Computed values

Ce2O6Zr [P-3m1]
functional: MACE-MPA-0+D3(BJ) (machine-learned potential)
formation energy per atom: -3.62 eV/atom